DFT results

Within PBE, Fe2P-type Pt2Ge [P-62m] is found to have a formation energy of -0.35 eV atom⁻¹.

Within revPBE, Al2PAs [R3m] (remark: doubtful: it includes the strain energy of another functional's geometry) is found to have a formation energy of -0.55 eV atom⁻¹.

Ga4AlAs4Sb [Imm2] was studied in PBEsol (remark: doubtful: it includes the strain energy of another functional's geometry), where its formation energy equals -0.29 eV atom⁻¹.

ZrHf$_3$Sr$_2$Ba$_2$O$_{12}$ [No. 99] was studied in optB86b-vdW (remark: doubtful: it includes the strain energy of another functional's geometry), where its formation energy equals -3.61 eV atom⁻¹.